Computed values

We ran r2SCAN on Al interstitial at the Si-core 90° Shockley partial dislocation in SiC in F-43m, cubic (Burgers vector 1/6⟨112⟩, line along ⟨110⟩, glide plane (111), core structure: glide set, with the double-period reconstruction, one defect per 12.3 Å of line) (remark: this method missed its lab check in Si) and found that its binding energy to the dislocation (positive if they attract, Fermi level 0.52 eV above the valence band) is 0.93 eV and its binding energy to the dislocation (positive if they attract, Fermi level 1.72 eV above the valence band) is 2.79 eV.

When the point defect Zn_{Sn} in rutile SnO2 in P42/mnm, tetragonal (charge +2, spin 2, about C2v symmetry, nucleus: Zn with 4 O at 1.93 to 2.08 Å, part of the defect, 2.33 Å from the atom with the most spin) is calculated with DD-PBE0 on HSE06 geometries (remark: a lower, rearranged state exists), the quadrupole coupling eQVzz/h of ⁶⁷Zn is -26.5 MHz and the net spin on the atom (in its Voronoi cell) is 0.007 electrons.

When a Ga atom (neighbours O at 1.88, 1.89 and 1.90 Å; nearest metal Ga at 3.03 Å; 2.27 Å from the defect) with the most spin in its sphere at an O vacancy holding one H (charge 0; as H on metal; the missing O was bonded to 3 Ga; nearest metals Ga at 1.9 Å, Ga at 2.1 Å, Ga at 2.3 Å, Ga at 3.1 Å and Ga at 3.1 Å) in amorphous Ga2O3 is calculated with r2SCAN (remark: a learned potential made the glass; this form is never the stable one in HSE06), the net s spin on the atom (in its PAW sphere) is 0.183 electrons, the net p spin on the atom (in its PAW sphere) is 0.097 electrons and the net d spin on the atom (in its PAW sphere) is 0.008 electrons.

When a Zn atom (bonded to 4 O; 3.84 Å from the defect) at an O vacancy holding one H (charge +1; as H on metal; the missing O was bonded to 1 In and 2 Zn; nearest metals Zn at 1.7 Å, Zn at 1.9 Å, In at 2.2 Å, Zn at 3.3 Å and Zn at 3.5 Å) in amorphous In-Zn oxide (In:Zn = 1:1) is calculated with r2SCAN (remark: not checked against measurements; a learned potential made the glass; without the cell's charged background, about 0.2 eV higher per unit of positive charge; with the core hole its sign may differ), the initial-state Zn 1s binding-energy shift (relative to its element's mean in the defect-free film) is -0.17 eV and the initial-state Zn 1s binding-energy shift (relative to the same atom without the defect) is 0.07 eV.

When the point defect Ce_{B} in zincblende BP in F-43m, cubic is calculated with HSE06 (remark: not checked against measurements), the emission width at 300 K (hole capture at charge 0) is 0.21 eV.

We ran r²SCAN molecular dynamics on the recoil ejection of MoCl from the surface of initially clean Mo(110) surface with Cl at a coverage of 3.6 × 10¹⁴ cm⁻² (outward normal recoil on the MoCl moiety as a whole, bridging ligands shared with neighbours included, surface coordination 10 Mo-Mo/2 Cl-Mo, Mo 1.92 Å down from the highest atom, 0.84 nm² surface cell, 0 K, 9.604 eV, one trajectory) and found that its kinetic energy of the MoCl along the normal (at 146.63 fs) is 1.27 eV, its kinetic energy of the MoCl along the normal (at 186.82 fs) is 0.83 eV and its kinetic energy of the MoCl along the normal (at 235.14 fs) is 0.61 eV.

We ran r²SCAN ΔSCF on the metal atom (of those within 4 Å) whose 1s level changes most at interstitial H (charge +1) in amorphous InGaZnO4 (remark: not checked against measurements; a learned potential made the glass; some sites aren't minima in HSE06; some sites include a lasting rearrangement of the glass) and found that its scatter (1σ) of the core-level Zn 2p binding-energy shift (over 27 sites where that is Zn) is 0.32 eV.

We ran PBEsol on a single Ni adatom on Ag(111) under 3% of biaxial compression (remark: not checked against measurements) and found that its hopping diffusion barrier in the easiest direction is 0.054 eV.

When the gas-phase dissociative ionization e⁻ + Mg(NMe2) → Mg + NMe2⁺ (rearranged) + 2 e⁻ is calculated with B2GP-PLYP-D3(BJ)//ωB97X-D3(BJ) (remark: not checked against measurements), the thermochemical threshold energy at 0 K is 7.04 eV.

When P on In's site near the interface of Al2O3 on In-terminated InP(001) (3.0 Å into the InP from interface 1, the upper cation-terminated (001) face of InP against Al2O3, at a site bonded to 4 P) is calculated with HSE06 (remark: one site in one model), the net spin moment (charge state +2) is 0.00 μB, the length of the P atom's shortest bond, to P (charge state +2) is 2.144 Å and the intrinsic atomic orbital (IAO) charge of the P atom (charge state +2) is 0.13 e.

When a Zn atom (bonded to 4 O; 3.56 Å from the defect) at an O vacancy holding two H (charge 0; as two H on metals; the missing O was bonded to 2 Ga and 1 Zn; nearest metals Ga at 1.7 Å, Ga at 1.9 Å, Zn at 2.0 Å, Zn at 3.0 Å and Ga at 3.1 Å) in amorphous oxide of Ga and Zn in the atomic ratio 2:1 is calculated with r2SCAN (remark: such values missed their lab check; a learned potential made the glass), the quadrupole coupling C_Q of ⁶⁷Zn is -22.9 MHz and the field-gradient asymmetry η is 0.46.

We ran RPBE on r²SCAN+rVV10 geometries on an MFM capacitor at V = 0 (film: Pca21 Hf0.5Zr0.5O2 (001), both electrodes: TiN (111) with Ti termination) (8 cation planes thick, ordered alloy, rock-salt TiN strained to fit the film, abrupt single-domain model, polarization counted from cubic fluorite, polarized from bottom to top, with one added O atom between cation planes 1 and 2 from the bottom, one per 79 Å², neutral cell) (remark: not checked against measurements; the film became distorted at an interface) and found that its formation energy of the added O (relative to O2 at 0 K, uncorrected) is -1.95 eV.

We ran RPBE//r²SCAN+rVV10 on the etch step HBr(g) → Br (on 1 Ta) + H (on 1 N) (HBr splitting its H-Br bond, starting over Ta and N) on bare cubic TaN(100), distorted (simulation cell with a 1.54 nm² cross-section parallel to the surface) (remark: not checked against measurements; its electronic state is in doubt; the ideal slab's distortion is peculiar to this cell) and found that its reaction energy (from the separated reactants to the product) is -1.71 eV.

When the gas-phase proton-transfer reaction GeH4 + HBr → GeH3Br + H2 is calculated with transition-state theory with Eckart tunneling on r²SCAN-D4//ωB97X-D3(BJ) (remark: the same calculation in ωB97M-V missed its lab check on rates), the log10 of the rate constant in cm³ molecule⁻¹ s⁻¹ (100 °C, high-pressure limit) is -32.2, the log10 of the rate constant in cm³ molecule⁻¹ s⁻¹ (200 °C, high-pressure limit) is -27.8, the log10 of the rate constant in cm³ molecule⁻¹ s⁻¹ (300 °C, high-pressure limit) is -24.9 and the log10 of the rate constant in cm³ molecule⁻¹ s⁻¹ (400 °C, high-pressure limit) is -22.9.

When an O atom (bonded to 2 Ga and 1 Zn; 3.45 Å from the defect) at an O vacancy (charge +2; the missing O was bonded to 1 Ga and 3 Zn; nearest metals Zn at 2.3 Å, Zn at 2.4 Å, Zn at 2.7 Å, Ga at 3.0 Å and Ga at 3.5 Å) in amorphous oxide of Ga and Zn in the atomic ratio 1:2 is calculated with LAK on r²SCAN geometries (remark: such values missed their lab check; a learned potential made the glass), the quadrupole coupling C_Q of ¹⁷O is 5.16 MHz.

We ran r²SCAN+rVV10 on the band of the C-H stretch of CH3 bonded to N (the highest in wavenumber of 3 such; one mode per cell) at the reacting site after the step SiMe3(NMe2) → SiMe3* + NMe2* on bare La2O3(0001) in its hexagonal phase (cell covering 1.2 square nanometres) (remark: not checked against measurements; the product may have lower forms) and found that its infrared intensity (per cell, field normal to the surface) is 26 km/mol.

When wurtzite AlN alloyed with Y at 8.33% of the cation sites ((0001)-oriented film at +3% epitaxial strain, biaxial, one Al44Y4N48 special quasirandom structure, uniform switching through the hexagonal layered (h-BN-type) phase) is calculated with r2SCAN (remark: not checked against measurements), the switching barrier is 215.6 meV per formula unit and the energy of the reversed state relative to the start, with the dopants left in place is 0.5 meV per formula unit.

When In migration by the vacancy mechanism in MoN in Pnma (on Mo's site, paired with a vacancy of Mo, axes b < c < a, rich limits set by the pure elements or spontaneous vacancies, ignoring other compounds) is calculated with r2SCAN (remark: this method missed its lab check; the perfect host can distort, which makes this less sure; a structure wasn't relaxed in its final electronic state; diffusion in real samples may be far faster), the activation energy of diffusion with equilibrium vacancies (Mo-rich) is 3.29 eV and the activation energy of diffusion with equilibrium vacancies (N-rich) is 2.27 eV.

When the Si-terminated HfSi(210) slab with SiI2N(CH3)2 adsorbed (bulk axes b < c < a) is calculated with rev-vdW-DF2 (remark: some starts fell apart, so it may be short-lived), the net Bader charge on the adsorbate is -0.70 e, the work function change on adsorption (one adsorbate per 1.07 nm²) is -0.23 eV and the highest harmonic wavenumber of the adsorbate is 3031 cm-1.

We ran optB88-vdW//rev-vdW-DF2 on Pt(CH3)2(CO)2 adsorbed on Pt(111) (remark: the same calculation in rev-vdW-DF2 missed its lab check on binding energies) and found that its harmonic free energy of adsorption at 10 Pa (200 °C) is -1.31 eV, its harmonic free energy of adsorption at 10 Pa (300 °C) is -1.02 eV and its harmonic free energy of adsorption at 10 Pa (400 °C) is -0.74 eV.

When missing O atom with N added, near the boundary of amorphous HfO2 on amorphous In2O3 (z = 2.0 Å into amorphous HfO2, with z = 0 at interface 1) is calculated with HSE06 (remark: one site in one model; the defect moves or rebonds away from this site; includes a wider rearrangement of the stack; this method missed its lab check), the transition level above valence band of amorphous In2O3 (+4/+1) is 2.01 eV.

When the band of the C-C stretch of CH bonded to two C and Hf (mixed with the bend of CH bonded to two C and Hf; the 2nd highest in wavenumber of 3 such; 6 modes per cell) at the reacting site after the step O-H* + Hf(MeCp)2Me(OMe) → O-Hf(MeCp)2(OMe)* + CH4 on α-cristobalite SiO2(101) surface with 4.9 single silanol groups per nm² (cell covering 1.6 square nanometres) is calculated with r²SCAN+rVV10 (remark: the product may have lower forms), the share of the named motion in the band is 61 %.

When the reaction Co(CH3CN)2* + 2 Cl* → CoCl2(CH3CN)2(g) at the added Co atom (originally bonded to 4 Cl) on (10-14) CoCl2 with one additional CoCl2 unit (simulation cell with a 1.49 nm² cross-section parallel to the surface) is calculated with ωB97M-V//r²SCAN+rVV10 (remark: not checked against measurements), the desorption energy of the etch product is 2.21 eV.

We ran ωB97M-V//r²SCAN+rVV10 on the reaction La(OH)2* + Cl* → La vacancy + LaCl(OH)2(g) at a top La atom (originally bonded to 8 Cl) on LaCl3(10-10) facet (simulation cell with a 1.96 nm² cross-section parallel to the surface) (remark: not checked against measurements) and found that its desorption energy of the etch product is 5.91 eV.